Within r²SCAN, SnGaMg5 (C2/m) is found to have a volume of 22 Å³ per atom.

Within r²SCAN+U, Ti4Sr3BaO12 (P4/mmm) is found to have a volume of 12 Å³ per atom.

Within an optimally tuned hybrid (PBE-based, with a spin-orbit correction), SrCu2O2 (I41/amd) is found to have a computed excess of the least direct gap over the band gap, by the optimally tuned hybrid of 0.00 eV.

a Sn2AgSe3(33-1) slab (C2/m) was studied in r²SCAN+rVV10, where its work function equals 4.7 eV.